## Mg2Pd2Ga (Immm, orthorhombic)
r²SCAN results
shear modulus μ: 31 GPa
modulus of elasticity: 84 GPa

## MgScAlO4 (P2/m, monoclinic)
r2SCAN+rVV10 results
shear modulus μ: 88 GPa
modulus of elasticity: 227 GPa

## Mg2ZnS3 (Fdd2, orthorhombic)
r²SCAN results
shear modulus μ: 25 GPa
modulus of elasticity: 66 GPa

## Bi3CuNb12O36 (P1)
r²SCAN results
shear modulus μ: 61 GPa
modulus of elasticity: 147 GPa